Calculated properties

IGZO (InGaZnO₄), struck O lattice atom, layered, Ga/Zn-ordered structure, axes b < a < c, bonded to 3 In and 1 Zn, 182-atom cell at 0 K, kicked about 3° off [010], 43° from pointing at a bonded neighbour, on a line that passes 0.2 Å from the O atom 3.3 Å ahead; r²SCAN molecular dynamics (remark: may be off, as a trajectory didn't conserve energy well); max. PKA displacement (E_PKA = 14.3 eV): 4.11 Å
ZrO₂ in the tetragonal P42/nmc structure with Al replacing 12.5% of the cations, charge-balanced by vacancies on 3.12% of the O sites, clamped to the polar phase's (111) plane at -2% biaxial strain, in its own lowest orientation, one quasi-random Zr28Al4O62 cell; r²SCAN+rVV10 (remark: the tetragonal cell is distorted, and is tetragonal only on average); crystal volume per cation-sublattice site: 32.84 Å^3; σ_∥ (mean in-plane stress, tensile positive): -2.4 GPa
α-quartz (SiO₂) (0001) with 9.7 geminal silanols per nm² and 2.8 per nm² of added HCl, one impact of a neutral 25 eV Ar atom, incident along the normal, on a line that passes 1.88 Å from Cl 2.1 Å above the top and 0.48 Å from H 0.6 Å above the top, slab at 0 K, depths below the host's highest atom, negative above it; r²SCAN molecular dynamics (remark: one trajectory, not a mean); projectile–nearest-atom separation at 1.2 fs: 3.71 Å; projectile–nearest-atom separation at 7.1 fs: 3.17 Å; projectile–nearest-atom separation at 13 fs: 2.68 Å; projectile–nearest-atom separation at 19 fs: 2.30 Å; projectile–nearest-atom separation at 25.1 fs: 2.13 Å; projectile–nearest-atom separation at 31.5 fs: 1.85 Å
cubic BAs in F-43m, Cu on B's site, net spin 1 μB at charge -1 and 0 μB at charge -2; DD-r²SCAN (remark: such values missed their lab check); PL band width W(0 K) for electron capture by the -1 state: 0.12 eV; emission bandwidth at 0 K for hole capture by a center of charge -2: 0.12 eV
4H-silicon carbide, boron–arsenic defect pair (B_{C}–As_{Si}), 4H polytype, charge +1, spin 1/2, on the quasi-cubic site of C and the quasi-cubic site of Si, about C1 symmetry, nucleus: Si with 3 C at 1.88 to 1.89 Å and 1 B at 1.93 Å, 1.93 Å from the atom with the most spin; r²SCAN on HSE06 geometries (remark: probably depends on the cell's size); ∫(ρ↑ − ρ↓) dV over the atom's Voronoi cell: 0.000 electrons
aqueous-phase [Hf(C₇H₅O₂)(OH)₃(H₂O)₂], pentagonal bipyramidal, singlet, ligand bound by 2 carboxyl O; ligand, in any protonation state: benzoate; ωB97M-V/SMD//B3LYP-D4 with 12 explicit outer waters; net intrinsic atomic orbital charge of the outer-sphere water molecules: -0.12 e
bromellite (beryllium oxide), phosphorus dopant on a beryllium site (P_{Be}), charge +1, no free-carrier scattering, 1e20 defects/cm³, averaged over directions; PBEsol (partly with r²SCAN force constants) + T-matrix and Boltzmann transport (remark: the same calculation in r2SCAN missed its lab check on dopants that give free carriers; the defect's scattering is probably a little low; from a small supercell, whose images affect the defect strongly; rough, as an atom is too loosely held to be harmonic); lattice thermal conductivity at 300 K with a boundary scattering length of 20 nm: 39.9 W/(m·K); lattice thermal conductivity at 300 K with a boundary scattering length of 100 nm: 76.3 W/(m·K); lattice thermal conductivity at 300 K with a boundary scattering length of 1000 nm: 104 W/(m·K)
zinc-blende GaAs in F-43m, N on As's site next to Si on Ga's site, charge -1, Cs symmetry, local vibrational mode: the highest of 5, shared by the defect's Si and N; r2SCAN; harmonic vibrational frequency: 822 cm^-1; harmonic frequency calculated in the 64-atom host supercell with one k-point: 819 cm^-1; harmonic LVM frequency (defect nitrogen as ¹⁵N instead of ¹⁴N): 802 cm^-1; harmonic vibrational frequency with silicon-30 substituted for the defect's silicon-28 atom: 816 cm^-1
perovskite CaTiO3 with 2 Bi for Ca and 1 Ca vacancy in 8 formula units, lowest arrangement found, stress-free, space group Pm, pseudocubic axes a ≤ b ≤ c; r²SCAN+rVV10 (remark: this method missed its lab check; the perovskite cell's tilts and polarity may come from its cation order; the cell is polar, so this may be a frozen ferroelectric's response); frequency of the a-polarised soft phonon: 68 cm^-1; wavenumber of the soft transverse optical phonon polarised along b: 91 cm^-1; soft-mode frequency along the c axis: 65 cm^-1; proportion of the ionic dielectric response along a arising from the soft phonon: 0.36; Δε_soft/ε_ion along b: 0.68; fractional soft-mode contribution to ε_ion along c: 0.11
Sc adatom on free-standing O-doped 1H-MoSe₂ monolayer (one upper-face Se replaced by O); r²SCAN+rVV10 (remark: this method missed its lab check); depth of the deepest binding site below the free-atom energy (positive if bound): 3.74 eV; saddle-point energy for permeation relative to the free atom: -0.96 eV; energy at the most stable site relative to bulk Sc: 0.45 eV; energy of the penetration transition state referenced to bulk Sc: 3.24 eV; energy of the lowest-energy site referenced to the adatom on the pristine sheet: -1.74 eV; transition-state energy for passing through the sheet, relative to an adatom on the pristine sheet: 1.05 eV
GaN(10-10) with each topmost Ga capped by one OH and each topmost N by one H, etch step *NH + HI(g) → I (on 1 Ga) + *NH-H (HI splitting its H-I bond), 0.99 nm² cell; HSE06-D3(BJ)//r²SCAN+rVV10 (remark: not checked against measurements); E_rxn (product minus isolated reactants): 0.74 eV
slab model of the orthorhombic Pca21 Hf₀.₅Zr₀.₅O₂ (001) surface (free-standing, 6 cation layers), polar axis c, Hf and Zr in alternate planes, 1×2 cell, with 2 × (OH⁻ added on the positive face and H⁺ added on the negative face), doped with 1 Ta for Hf and 1 N for O per 53 Å² cell, dopants in the outermost cation layer at the polarization's positive face; r²SCAN+rVV10 (remark: not checked against measurements; includes a lasting rearrangement of the host); effective coordination number averaged over Ta sites: 5.2; ⟨d_bond⟩ of Ta: 1.956 Å; average Bader charge on the tantalum atoms: 2.89 e; mean number of cations bound to NH2: 2; mean bond length of NH2: 2.27 Å; mean Bader charge of NH2: -0.61 e
gas-phase dissociation SnMe3(OSiH3) → SnMe2(OSiH3) + CH3; CCSD(T)//ωB97X-D3(BJ) (remark: not checked against measurements); D_0: 2.99 eV
H₂O₂-adsorbed hydroxylated m-HfO₂ (001) surface, 7.6 bridging OH groups/nm², coverage 0.95 per nm², intact; HSE06-D3//r²SCAN+rVV10 (remark: not checked against measurements); ΔE_ads (negative means binding): -1.12 eV
ordered Hf₀.₅Zr₀.₅O₂ in #7, gold dopant on a hafnium site (Au_{Hf}), net spin 0 μB at charge -1 and 1 μB at charge -2; r²SCAN + one-dimensional multiphonon theory with HSE06 coupling (remark: such values missed their lab check badly, and real capture can be far faster); direct multiphonon electron capture cross-section at 300 K, charge state -1: 3.6e-19 cm²
a-Ga-Zn-O (cation ratio Ga:Zn = 5:1), Ga atom (bonded to 4 O; to 5 O without the defect; 2.26 Å from the defect) at an O vacancy holding two H (charge +2; as one H on metal and a hydroxyl; the missing O was bonded to 3 Ga; nearest metals Ga at 1.6 Å, Ga at 2.6 Å, Ga at 3.0 Å, Ga at 3.3 Å and Ga at 3.3 Å); r2SCAN (remark: such values missed their lab check; a learned potential made the glass; the sign means little, as η is near 1); gallium-71 quadrupolar coupling C_Q: -23.7 MHz; quadrupole asymmetry parameter η: 0.94
180° wall between polar domains on the (11-20) plane of wurtzite Al₀.₆₆₇Lu₀.₃₃₃N, the armchair inversion boundary, one random arrangement of 240 sites; PBEsol on r²SCAN+rVV10 geometries (remark: not checked against measurements); domain wall energy per unit area: 219 mJ/m²; mean E_b for domain wall motion by one step, wall kept flat: 152 mJ/m²
anatase TiO2 in I41/amd, Cu on Ti's site, net spin 3 μB at charge 0 and 2 μB at charge -1; r2SCAN (remark: the same atoms are lower as another defect); configuration coordinate displacement ΔQ for the 0/-1 transition: 2.12 amu^½ Å; maximum displacement of any atom between the q = 0 and q = -1 geometries: 0.16 Å
α-alumina, yttrium–calcium defect pair (Y_{Al}–Ca_{Al}), charge 0, spin 1/2, about C1 symmetry, nucleus: O with 2 Al at 1.84 to 1.91 Å, 1 Y at 2.10 Å and 1 Ca at 2.23 Å, 2.26 Å from the atom with the most spin; HSE06; ¹⁷O hyperfine coupling (A_xx + A_yy + A_zz)/3: -55.3 MHz; anisotropic part b of the ¹⁷O hyperfine interaction (A∥ = a_iso + 2b): -45.1 MHz; ∫(ρ↑ − ρ↓) dV over the atom's Voronoi cell: 0.269 electrons; s-orbital spin population in the atom's PAW sphere: 0.009 electrons; p-orbital spin population in the atom's PAW sphere: 0.234 electrons
Si(100)-(2×1):H with one H on each dimer atom, etch step (*Si)2SiI2 + I(g) → (*Si)SiI3 + *Si• (I• breaking the Si-Si back bond; once the site has reacted with 1 HI), 1.18 nm² cell; r²SCAN+rVV10 (remark: not checked against measurements; without the halogen atom's spin-orbit coupling); adsorption energy of the unreacted molecule (negative = exothermic): -0.59 eV
shorted capacitor of monoclinic (P21/c) Hf₀.₅Zr₀.₅O₂ (001) between Ta-ended TaN(111) electrodes, 8 cation planes thick, ordered alloy, clamped to the polar phase's lattice, twofold axis a along the polar phase's long axis, rock-salt TaN strained to fit the film, abrupt single-domain model, planes counted from an interface, mean of both sides; r²SCAN+rVV10 (remark: not checked against measurements); plane-resolved DOS at E = E_F in cation plane no. 1: 0.11 per eV per cation; plane-resolved DOS at E = E_F in cation plane no. 2: 0.0064 per eV per cation; plane-resolved DOS at E = E_F in cation plane no. 3: 0.00066 per eV per cation; plane-resolved DOS at E = E_F in cation plane no. 4: 6.3e-05 per eV per cation
amorphous mixed oxide of indium, gallium and zinc in the atomic proportions 2:1:2, H on metal at an O vacancy holding two H (charge 0); r2SCAN (remark: such values missed their lab check, which had only other elements; a learned potential made the glass; some sites include a lasting rearrangement of the glass); mean magnitude of the ²H quadrupolar coupling constant C_Q over 14 sites: 0.060 MHz; unsigned quadrupolar coupling C_Q of the ²H nucleus, lowest value among 14 sites: 0.027 MHz; largest absolute ²H quadrupole coupling constant C_Q among 14 sites: 0.087 MHz; spread (1 s.d.) in the absolute value of the nuclear quadrupole coupling constant C_Q of ²H among 14 sites: 0.016 MHz
6-layer stack of BN in Ab Ca Ab Bc Ca Ab stacking, sites lettered from the bottom, anions in capitals; rev-vdW-DF2 with spin-orbit coupling (remark: not checked against measurements); fraction of the VBM state localized on layer 6 from the bottom: 0.00 %; M-valley conduction band edge E_c relative to the vacuum level on the upper side: -1.606 eV; CBM weight on layer 1 from the bottom: 0.00 %; CBM weight on layer 2 from the bottom: 1 %; CBM weight on layer 3 from the bottom: 6 %; CBM weight on layer 4 from the bottom: 21 %
interstitial hydrogen near the interfaces of Si₃N₄ with the two polar faces of GaN, 4.7 Å into the amorphous Si3N4 from interface 2, the N face, (000-1), of GaN against Si3N4, bonded to 1 N at charge +1, bonded to 1 Si at charge -1; HSE06 (remark: one site in one model; this method missed its lab check; includes rebonding); configuration coordinate displacement ΔQ for the +1/-1 transition: 10.3 amu^½ Å
a single Pd adatom at an A step (with a square microfacet) of Co(0001); transition-state theory on r²SCAN+rVV10 with RPBE's prefactor (remark: this method missed its lab check on barriers; the prefactor is assumed, and may be tenfold off; only a scale, as the barrier is under 3 kT); step-down rate per path via exchange with a step-edge atom at 250 °C: 1e+11 s⁻¹; step-down rate per path via exchange with a step-edge atom at 400 °C: 1.9e+11 s⁻¹
a-Ga-Zn-O (cation ratio Ga:Zn = 2:1), Ga atom (bonded to 5 O; to 4 O without the defect; 3.86 Å from the defect) at an O vacancy holding one H (charge +1; as H on metal; the missing O was bonded to 3 Ga; nearest metals Ga at 1.6 Å, Ga at 2.2 Å, Ga at 2.7 Å, Zn at 3.2 Å and Ga at 3.5 Å); HSE06 on r²SCAN geometries (remark: such values missed their lab check; a learned potential made the glass); gallium-71 quadrupolar coupling C_Q: -9.1 MHz
clean W(110) surface, C atom (bonded to 3 H and N; one of 8 alike) of intact adsorbed Ti(NMe2)4, coverage 0.88 per nm²; RPBE ΔSCF on r²SCAN+rVV10 geometries (remark: its lab check passed, but had no case like this; at best metastable, as a reacted form is lower; the hole is probably overscreened in this small cell; a charge-transfer final state, so the main line may lie higher); C 1s binding energy (referenced to the Fermi level, calibrated to one measured line): 286.10 eV
interstitial O in amorphous In-Ga-Zn oxide (In:Ga:Zn = 5:1:6), at a site where it rests at charge 0 as a peroxide ion, with O bonded to Zn at 1.97 Å, Zn at 1.99 Å, and O bonded to In at 2.15 Å, In at 2.24 Å, Fermi level at the conduction band minimum, against ½O2; DD-PBE0 (remark: a learned potential made the glass; not checked against measurements, and a related check on crystals missed; a single hole may be bound too weakly; one site in one model; a lower form of another sort isn't counted); defect formation energy E^f[X^q] for q = -1: 0.66 eV
HCOOH* → HCOO* + H* on Ir(211) precovered with 12.8 F/nm², 1.09 nm² cell; harmonic transition-state theory on rev-vdW-DF2 (remark: this method missed its lab check on clean surfaces' barriers; the barrier may be too high, as the path starts above the reactants' lowest state; the layer rearranges into a higher form than its reference, and a lower one may exist); decadic logarithm of the forward rate coefficient in s⁻¹ at 200 °C: -5.9; decadic logarithm of the forward rate coefficient in s⁻¹ at 300 °C: -2.7; decadic logarithm of the forward rate coefficient in s⁻¹ at 400 °C: -0.3; 300 °C reverse rate constant per site at unit coverages, log10(k/s⁻¹): 3.8; base-10 logarithm of the reaction probability per incident gas molecule at 300 °C, if not blocked by the layer: -10.3
AlH(CH₃)₂* → Al(CH₃)₂* + H* on Ni-precovered Al/Ni-terminated NiAl(110) (22.4 Ni/nm²), 0.94 nm² cell; optB88-vdW//rev-vdW-DF2 (remark: the same calculation in rev-vdW-DF2 missed its lab check on clean surfaces' barriers; an adsorbed state may be short-lived); activation energy of the reverse reaction from the separately adsorbed products: 0.30 eV
oxidation of the Si–Si bond in the silicon cluster model SiF₃–SiH₂SiH₃ by aqueous peracetic acid, 3 further explicit waters, etchant at 1 mol/L, multistep oxidation; r²SCAN-D4/SMD//B3LYP-D4 (remark: this method missed its lab check); relative Gibbs energy of the pre-reactive complex (25 °C, separated reactants as zero): 23.5 kJ/mol; relative Gibbs energy of TS1 (Si-O bond forming and H transfer, 25 °C, separated reactants taken as zero): 23.4 kJ/mol; free energy ΔG of the reaction intermediate referenced to infinitely separated reactants (adduct, 25 °C): 9.8 kJ/mol; G(TS2) − G(separated reactants), 2 Si–O bonds form, Si–Si breaks, O–O breaks, 25 °C: 1.0 kJ/mol; free energy of the product complex with respect to the isolated reactants at 25 °C: -510.8 kJ/mol
Cu at the coincidence interface of Ir(111) with N-terminated WC-type TaN(0001), one solute atom per 1.02 nm², matched at 16:13 surface cells, rotated by 13.9°, TaN strained by 2.7% and 2.7%; RPBE (remark: not checked against measurements; an idealized interface, with no sites tried inside the TaN); impurity segregation energy from substitutional solution in bulk iridium, energetically most favourable site (negative if bound): -0.69 eV